Simulation summary

- Cr2Co [Fd-3m], -0.5% biaxial strain in the (111) plane: HSE06 (remark: doubtful: the average over energy may be far from the value at the Fermi level itself, and can even change the other way) density of states within about 0.2 eV of the Fermi level 0.476 states/eV per atom
- SrYAu2Ga2 [P-3m1]: rSCAN density of states within about 0.2 eV of the Fermi level 0.475 states/eV per atom